DFT results

We ran PET-MAD-S 1.6 (machine-learned potential) on a rhombohedral Pb3MgS4(11-20) slab [R-3m, #166] (film thickness 8.1 Å) and found that its surface energy γ is 0.30 J/m².
When a tetragonal AlFeMn(110) slab [I4mm, #107] (film thickness 9.4 Å) is calculated with HSE12, the calculated Eg is 0.00 eV.
We ran DFT (r2SCAN) on SmCuSi [P63/mmc] and found that its net magnetic moment μ is 1.83 μB per atom.
We ran DFT (LDA) on a neutral I vacancy in H4NI [P4/nmm] (48-atom cell) and found that its calculated widest band gap in the vicinity of the Fermi level is 2.754 eV and its calculated energy gap between occupied and unoccupied states is 0.000 eV.
When a Sn-on-In substitution (Sn_In) in trigonal InPdHf [P31m, #157] (1/9 substitution) is calculated with hybrid DFT (HSE06), the average DOS within approximately ±0.4 eV of the Fermi level is 0.359 states/eV per atom.
We ran HSE06+D3(BJ) on an isolated sheet of rhombohedral PtNa2I6 [R-3, #148] (2 ML) and found that its CBM depth below vacuum is 4.84 eV.
We ran vdW-DF-cx on trigonal NbTa4CN4 [P3m1, #156] and found that its average DOS within approximately ±0.4 eV of the Fermi level is 0.321 states/eV per atom.
When rhombohedral In4SnMgSe8 [R3m, #160] is calculated with HSE12s, the average DOS within approximately ±0.4 eV of the Fermi level is 0.151 states/eV per atom.
We ran DFT (r2SCAN) on a neutral interstitial N atom (N_i) in tetragonal Al6MoTi [P4/mmm, #123] (periodic cell with 32 atoms) and found that its maximum displacement of a host atom from its unrelaxed position is 0.128 Å.
When rhombohedral Sr2TeBr2 [R-3m, #166] is calculated with SevenNet-l3i5+D3(BJ) (machine-learned potential), the polycrystalline shear modulus in the Voigt-Reuss-Hill approximation is 8.92 GPa, the E_Hill is 22.97 GPa, the elastic tensor component C11 is 39.35 GPa, the elastic tensor component C12 is 14.01 GPa, the elastic tensor component C13 is 12.09 GPa and the elastic tensor component C33 is 19.04 GPa.
When tetragonal FeGaN2 [P-4m2, #115] is calculated with rSCAN (remark: doubtful: it includes the strain energy of another functional's geometry), the ΔE_mix vs. F-43m GaN and F-43m FeN is 323.0 meV/atom.
We ran DFT (r2SCAN) on a neutral B monovacancy (V_B) in hexagonal Co3SrB2 [P6/mmm, #191] (periodic cell with 36 atoms) and found that its average DOS within approximately ±0.4 eV of the Fermi level is 0.486 states/eV per atom.
We ran DFT (r2SCAN) on a monoclinic PbLi2Rb2O4(010) slab [C2/m, #12] (film thickness 3.4 Å) and found that its avg. NN distance rNN is 2.054 Å, its slab thickness between the outermost nuclei is 1.880 Å and its separation of the closest pair of atoms is 1.822 Å.
We ran DFT-PBEsol on orthorhombic AuZr2B2 [Cmmm, #65] and found that its formation energy per atom is -0.82 eV/atom.
When tetragonal Mo3Ta5 [P4/mmm, #123] is calculated with DFT-PBEsol, the lowest q = 0 optical phonon frequency ν_opt (minus sign if imaginary) is 38.14 cm-1.
We ran DFT-PBEsol on a Mn-on-Co substitution (Mn_Co) in tetragonal Pt3Co2 [I4/mmm, #139] (1/10 substitution) and found that its length of lattice vector a is 2.690 Å, its unit cell dimension c is 18.63 Å, its average distance from the dopant site to its 12 nearest neighbors is 2.662 Å and its per-atom volume change ΔV/V0 is 0.631 %.